Computed values

Compound & Symmetry & Functional & Lowest q = 0 optical phonon frequency ν$_{opt}$ (minus sign if imaginary) [1/cm] \\
\hline
La4SiSbS2 & Imma & SevenNet-0 (machine-learned potential) & 41.88 \\